Calculations on orthorhombic MoS3 [Imma] with r2SCAN+SOC yield a volume of 19 Å³ per atom. Calculations on trigonal Al2AsSb [P3m1] with r2SCAN+rVV10 yield a volume of 26 Å³ per atom. With MACE-MPA-0 (machine-learned potential), we obtain for CsK2Br3 [Immm] (at 4 GPa) a volume of 34 Å³ per atom. Calculations on hexagonal LiCuS [P6_3/mmc] with DFT (PBEsol) yield a volume of 14 Å³ per atom.